## tetragonal Ag1 C1 Ni2 Ru1 [P4/mmm, tetragonal], using the MgRuNi2C cell parameters
MACE-MPA-0 (machine-learned potential) results
C44: 48.60 GPa
Poisson's ratio (Voigt–Reuss–Hill average): 0.340
longitudinal sound speed in the polycrystalline material: 5.612 km/s
transverse sound velocity v_t of the polycrystalline aggregate: 2.765 km/s
Debye temperature from elastic constants: 406.5 K

## tetragonal Bi1 Cd1 P1 Sr2 [P4/mmm, tetragonal]
PET-MAD-S 1.6 (machine-learned potential) results
C44: 14.56 GPa
Poisson's ratio (Voigt–Reuss–Hill average): 0.253
longitudinal sound speed in the polycrystalline material: 3.502 km/s
transverse sound velocity v_t of the polycrystalline aggregate: 2.013 km/s
Debye temperature from elastic constants: 206.8 K

## Pd6CoSi7 [P4/mmm]
PET-OMat-S (machine-learned potential) results
C44: 14.39 GPa
Poisson's ratio (Voigt–Reuss–Hill average): 0.446
longitudinal sound speed in the polycrystalline material: 4.964 km/s
transverse sound velocity v_t of the polycrystalline aggregate: 1.553 km/s
Debye temperature from elastic constants: 219.7 K

## trigonal As1 Br1 Po1 [P3m1, trigonal]
PET-MAD-S 1.6+D3(BJ) (machine-learned potential) results
C44: 21.23 GPa
Poisson's ratio (Voigt–Reuss–Hill average): 0.281

## rhombohedral B2 Ba1 O6 Sc1 [R-3, rhombohedral]
SevenNet-0 (machine-learned potential) results
C44: 19.20 GPa
Poisson's ratio (Voigt–Reuss–Hill average): 0.338
longitudinal sound speed in the polycrystalline material: 5.293 km/s
transverse sound velocity v_t of the polycrystalline aggregate: 2.619 km/s
Debye temperature from elastic constants: 366.4 K

## rhombohedral C3 N1 Ta6 [R3, rhombohedral]
PET-MAD-S 1.6 (machine-learned potential) results
C44: 120.1 GPa
Poisson's ratio (Voigt–Reuss–Hill average): 0.307
longitudinal sound speed in the polycrystalline material: 5.010 km/s
transverse sound velocity v_t of the polycrystalline aggregate: 2.643 km/s
Debye temperature from elastic constants: 377.1 K

## Sc2LiCu2 [I4/mmm], on the lattice of Sc2PtCu2
MACE-MPA-0 (machine-learned potential) results
C44: 35.57 GPa
Poisson's ratio (Voigt–Reuss–Hill average): 0.316
longitudinal sound speed in the polycrystalline material: 5.016 km/s
transverse sound velocity v_t of the polycrystalline aggregate: 2.602 km/s
Debye temperature from elastic constants: 340.9 K

## rhombohedral Co8 Sc1 Ti3 [R3m, rhombohedral]
MACE-MPA-0 (machine-learned potential) results
C44: 54.27 GPa
Poisson's ratio (Voigt–Reuss–Hill average): 0.345
longitudinal sound speed in the polycrystalline material: 5.974 km/s
transverse sound velocity v_t of the polycrystalline aggregate: 2.907 km/s
Debye temperature from elastic constants: 415.3 K